Simulation summary

[PET-OMAD-S (machine-learned potential)] cubic BaGe2 (barium digermanide) (P4332, no. 212): energy of formation = -0.54 eV per atom
[r²SCAN] monoclinic Ba6IrO2 (C2/m, no. 12): energy of formation = -1.26 eV per atom
[SCAN] orthorhombic Sr2OTe (Cmcm, no. 63) (remark: doubtful: it includes the strain energy of another functional's geometry): energy of formation = -2.41 eV per atom
[HSE] tetragonal Hf2PdAu3 (P4mm, no. 99) (remark: doubtful: it includes the strain energy of another functional's geometry): energy of formation = -0.76 eV per atom
[r²SCAN] monoclinic Au2Cu3Al2 (C2/m, no. 12): energy of formation = -0.21 eV per atom
[r²SCAN] rhombohedral ScSiSe3 (R-3, no. 148), ultrathin sheet, 1 layer (remark: doubtful: it includes the strain energy of another functional's geometry): energy of formation = -1.21 eV per atom
[MACE-MPA-0 (machine-learned potential)] MnFe2Pt (I4/mmm) (remark: not the ground state; doubtful: it relaxed to a cell whose proportions differ from the given one's by over 8%): energy of formation = -0.13 eV per atom
[r²SCAN+D3(BJ)] monoclinic ZrBrCl (P21/m, no. 11), ultrathin sheet, 1 layer: energy of formation = -1.77 eV per atom
[PET-MAD-S 1.6 (machine-learned potential)] tetragonal Sc4ZrZn (P4/mmm, no. 123): energy of formation = -0.10 eV per atom
[GGA-PBEsol] orthorhombic CdNiF4 (Cmmm, no. 65): energy of formation = -1.86 eV per atom
[r²SCAN] La2Au2Cu3Pt (Cm): energy of formation = -0.58 eV per atom
[r²SCAN] monoclinic K2OsO2F4 (C2/m, no. 12): energy of formation = -2.21 eV per atom
[OFR2] Li3Ag8 (C2/m) (remark: doubtful: it includes the strain energy of another functional's geometry): energy of formation = -0.12 eV per atom
[PET-OMat-S (machine-learned potential)] triclinic CoPd2GeSb7 (P1, no. 1): energy of formation = -0.12 eV per atom
[r²SCAN] monoclinic Sc2Ti2Ni8Al3Ga (Cm, no. 8): energy of formation = -0.57 eV per atom
[optB88-vdW] trigonal Hf3NbC2Si2 (P3m1, no. 156) (remark: doubtful: it includes the strain energy of another functional's geometry): energy of formation = -0.82 eV per atom
[r²SCAN] triclinic Ba2SbAs3P2 (P1, no. 1): energy of formation = -0.74 eV per atom
[SevenNet-l3i5 (machine-learned potential)] trigonal Nd2CN2O2 (P-3m1, no. 164): energy of formation = -2.12 eV per atom
[r²SCAN+D3(BJ)-ATM] Nb3Rh7 (C2/m): energy of formation = -0.54 eV per atom
[r²SCAN+D4] orthorhombic In2Al3P4As (Imm2, no. 44) (remark: doubtful: it includes the strain energy of another functional's geometry): energy of formation = -0.56 eV per atom
[rVV10] orthorhombic CdSn7O8 (Pmm2, no. 25): energy of formation = -1.37 eV per atom
[MACE-MPA-0 (machine-learned potential)] Hf4Ta4Te3Se (I4mm) (remark: doubtful: it includes the strain energy of another functional's geometry): energy of formation = -0.54 eV per atom
[r²SCAN] NiGe (P4/nmm): energy of formation = -0.14 eV per atom
[SCAN] Ta4NiPt3Si4 (P-43m) (remark: doubtful: it includes the strain energy of another functional's geometry): energy of formation = -0.49 eV per atom
[GGA-PBEsol] Zr2Ni3Sn2 (R3m): energy of formation = -0.61 eV per atom
[r²SCAN] rhombohedral MgLa2FeS6 (R-3, no. 148) (remark: doubtful: it includes the strain energy of another functional's geometry): energy of formation = -1.55 eV per atom
[GGA-PBEsol] chalcopyrite LiGaTe2 (I-42d): energy of formation = -0.58 eV per atom
[WC] monoclinic Sc3Se2S2 (C2/m, no. 12) (remark: doubtful: it includes the strain energy of another functional's geometry): energy of formation = -1.99 eV per atom
[GGA-PBEsol] Co3GaAl2In (C2/m): energy of formation = -0.25 eV per atom
[HSE] Mn2CoNi3Au2N (Fmm2) (remark: doubtful: it includes the strain energy of another functional's geometry): energy of formation = -0.13 eV per atom
[MACE-MPA-0 (machine-learned potential)] monoclinic CsNaMgO2 (C2/c, no. 15): energy of formation = -1.83 eV per atom
[HSE] rhombohedral Ti4TaRu3Cu2 (R3m, no. 160) (remark: doubtful: it includes the strain energy of another functional's geometry): energy of formation = -0.51 eV per atom